{"compound": "Si₂₇C₁₈O₄₅H₅₄ model of organosilicate glass (SiCOH) with a methyl-to-silicon ratio of 2:3", "system": "one CO molecule, at the bottleneck of one simulation cell, centered 1.86 Å from the nearest atom of the unperturbed glass, shortest guest–host contact C···H 2.44 Å", "method": "rev-vdW-DF2 on r2SCAN+rVV10 geometries", "remark": "not checked against measurements; the glass is a bond-switching model", "barrier to permeation (highest point of the easiest path through the glass, relative to the free gas) [eV]": 0.24, "barrier to diffusion (highest point of the easiest path through the glass, relative to the lowest site) [eV]": 0.46}
{"compound": "amorphous phase of SiO₂", "system": "one triplet O2 molecule", "method": "r2SCAN on r2SCAN+rVV10 geometries", "remark": "not checked against measurements; a learned potential made the glass; the search can miss sites where the gas takes an electron or reacts", "barrier to permeation (highest point of the easiest path through the glass, relative to the free gas, median over 5 cells) [eV]": 0.70, "barrier to diffusion (highest point of the easiest path through the glass, relative to the lowest site, median over 5 cells) [eV]": 0.81}